| Crystal | Space group | System | Theory | Remark | S (q = 0, from the q = +1 geometry) |
|---|---|---|---|---|---|
| 4H-SiC | P63mc | Si on C's site next to interstitial F, on the hexagonal site of C, net spin 0 μB at charge +1 and 1 μB at charge 0, in a metastable form at charge +1 | DD-r2SCAN | one charge is never the lowest (negative U); one vibration describes it poorly; from an extrapolated curve; such values missed their lab check | 53 |